Compound; Symmetry; Case; Functional; Remark; Result
CsBiRe₂O₈; P3̄m1, no. 164; under biaxial strain of -1.5% in the (0001) plane; PET-OMAD-S (machine-learned potential); -; "ΔE vs. the undeformed cell 0.891 meV/atom; mean in-plane stress (negative in compression) -0.445 GPa"
tetragonal perovskite barium titanate; -; +0.5% strain applied along the [100] axis; rigid-ion Morse (force field); doubtful; "ΔE vs. the undeformed cell 0.130 meV/atom; uniaxial stress σ (positive in tension) 0.648 GPa"
Hf₂Zr₃C₅; R3̄m, no. 166; (101̄0) in-plane biaxial strain of +1%, no out-of-plane cell relaxation; PET-OMat-S (machine-learned potential); -; "ΔE vs. the undeformed cell 4.414 meV/atom; mean in-plane stress (negative in compression) 5.372 GPa"
PbAl₂S₄; Cccm, no. 66; under biaxial strain of -2% in the (001) plane; DFT (PBEsol); -; "ΔE vs. the undeformed cell 6.128 meV/atom; mean in-plane stress (negative in compression) -2.166 GPa"